First-principles data

Crystal; Space group; Theory; Remark; Formation energy [eV/atom]; measured
Ni2RhTa; P4/mmm; TM; -; -0.43; -
HfZrC2; P4/mmm; optB88-vdW; doubtful: it includes the strain energy of another functional's geometry; -1.10; -
SiWCN; P3m1; DFT (LDA); doubtful: it includes the strain energy of another functional's geometry; -0.32; -
PbIrNb; F-43m; optB88-vdW; -; -0.06; -
GaScAg2Se2Te2; C2; DFT (r2SCAN); -; -0.69; -
ZrYP2; R-3m; DFT (PBEsol); -; -1.58; -
Al4Cu2Ir; Cmmm; OFR2; -; -0.50; -
Ni6ZrHf2Sc3; C2/m; PET-OMat-S (machine-learned potential); -; -0.46; -
MoTa4C4; I4/m; DFT (PBEsol); -; -0.64; -
Pt2ZrCa; P4/mmm; DFT (r2SCAN); -; -1.06; -
KRb2Cu3P2; R-3m; WC; doubtful: it includes the strain energy of another functional's geometry; -0.27; -
Ti2Pt2GePb; R3m; PET-OMAD-S (machine-learned potential); -; -0.69; -
Ga3AlAsP3; Pmm2; PET-OMat-S (machine-learned potential); -; -0.44; -
CuAg2AsSe4; I-4; GAM; -; -0.06; -
CdYAsSe; R3m; DFT (PBEsol); -; -0.76; -
Zr3C; Immm; DFT (r2SCAN); -; -0.50; -
Mg4SiGe3N8; P1; optB88-vdW; doubtful: it includes the strain energy of another functional's geometry; -0.88; -
ZrIr7; Fm-3m; hybrid DFT (HSE06); doubtful: it includes the strain energy of another functional's geometry; -0.40; -
TiLiNO; Pmmn; DFT (r2SCAN); -; -2.29; -
SnPb2MgTe2S2; P2/m; hybrid DFT (HSE06); -; -0.53; -
SnAuLa; F-43m; DFT (LDA); -; -0.91; -
W2C (ditungsten carbide); I4/mcm; hybrid DFT (HSE06); -; 0.41; W2C (phase not stated): formation enthalpy -26.359 kJ/mol (298 K)
ordered CdS0.4Se0.6; R-3m; hybrid DFT (HSE06); -; -0.62; -
ScFrS2; P63/mmc; hybrid DFT (HSE06); -; -1.80; -